[r2SCAN] Ru occupying Al sites at the coincidence-lattice interface of RuAl(110) against Ti-terminated TiN(111), antisite areal density 1/1.64 nm⁻², 13:21 coincidence-site supercell, twisted by 11.3°, with 1.7% and -1.2% strain on TiN (remark: not checked against measurements; an idealized interface, with no sites tried inside the TiN): minimum segregation energy over all sites, relative to a substitutional site in bulk RuAl (negative if bound) = -0.48 eV
[r2SCAN] P substituting for Al at the Σ7 (321)[-111] symmetric tilt grain boundary in CsCl-type RuAl, substituting for Al 2.3 Å from the boundary plane, one solute atom per 1.00 nm² (remark: not checked against measurements): ΔE_seg from a substitutional site in bulk RuAl (negative = attractive) = -0.07 eV
[r2SCAN] Si substituting for Ru at the metastable form of the coincidence interface of RuAl(110) with O-terminated α-quartz SiO2(0001), A = 1.26 nm² per solute, coincidence lattice of 10:6 surface meshes, azimuthal rotation 0°, SiO2 strained by 1.1% and -1% (remark: not checked against measurements; an idealized interface, with no sites tried inside the SiO2; the partner has distorted; the clean interface may be only metastable; may not be fully relaxed; the host has moments that may be an artifact; the interface was relaxed in a higher electronic state): minimum segregation energy over all sites, relative to a substitutional site in bulk RuAl (negative if bound) = -2.96 eV
[r2SCAN] Ru-site P at the commensurate RuAl(110)/3C-SiC(111) heterointerface, Si-terminated on the SiC side, solute occupying the most open Ru site, one per 1.64 nm², surface cells matched 13:20, rotated by 16.1°, SiC strained 0.8% and -1.3% (remark: not checked against measurements; an idealized interface, with no sites tried inside the SiC; the host has moments that may be an artifact; the solute relaxes over 1 Å off that site): ΔE_seg from a substitutional site in bulk RuAl (negative = attractive) = -0.28 eV